## cubic CuAcO3 in Pm-3m, cubic, ion: O, by: vacancy, directions: 3
a search for hops corrected in HSE06 (with a learned potential, which alone relaxed some or all structures) results
V_O diffusion barrier E_mig for transport in all three directions at the HSE06 level: 0.86 eV

## Sr4Pb4FeAl3V4O24 in P-43m, ion: O, by: vacancy, directions: 3
HSE06 (on a learned potential's structures, which DFT didn't relax again where its forces were small, with any size correction from that potential's own relaxations, and in HSE06's lattice) results
remark: here with no correction for the supercell's size
V_O diffusion barrier E_mig for transport in all three directions at the HSE06 level: 0.31 eV

## tetragonal PaBiO4 in I4_1/amd, tetragonal, ion: O, by: vacancy, directions: 3
a search for hops corrected in HSE06 (with a learned potential, which alone relaxed some or all structures) results
V_O diffusion barrier E_mig for transport in all three directions at the HSE06 level: 0.54 eV

## orthorhombic CuPbO2 in Imma, orthorhombic, ion: O, by: vacancy, directions: 3
a search for hops corrected in HSE06 (with a learned potential, which alone relaxed some or all structures) results
V_O diffusion barrier E_mig for transport in all three directions at the HSE06 level: 0.87 eV

## cubic La2O3 in Ia-3, ion: O, by: vacancy, directions: 3
a search for hops corrected in HSE06 (with a learned potential, which alone relaxed some or all structures) results
remark: here with no correction for the supercell's size
V_O diffusion barrier E_mig for transport in all three directions at the HSE06 level: 0.75 eV

## RaCuO2 in P42/mmc, ion: O, by: vacancy, directions: 3
a search for hops corrected in HSE06 (with a learned potential, which alone relaxed some or all structures) results
remark: here with no correction for the supercell's size
V_O diffusion barrier E_mig for transport in all three directions at the HSE06 level: 0.38 eV